Computed values

* trigonal ordered Hf0.5Zr1.5C [No. 164]: DFT (r2SCAN) G 54 GPa, Young's modulus E 142 GPa
* triclinic Co13Ir2 [No. 2], sulfur in an interstitial position: DFT (r2SCAN) lattice volume expansion due to a single sulfur interstitial 12.7 Å^3, net spin moment change of the simulation cell after inserting one sulfur atom -1.61 Bohr magnetons